Calculated properties

We ran rVV10 on the PbSn4Se5 (110) surface in I4/mmm (d_slab = 6.0 Å) and found that its ionization potential is 4.02 eV. We ran r²SCAN on the KO3Br (11-20) surface in R3m (d_slab = 15.1 Å) and found that its ionization potential is 6.69 eV. When the beta-Ga2O3 (100) surface in C2/m (d_slab = 17.9 Å) is calculated with GGA-PBE, the ionization potential is 6.99 eV. We ran vdW-DF2 on the (010) surface of Ge3Sn in P21/m (6.2 Å film, hydrogen-capped) and found that its ionization potential is 5.28 eV.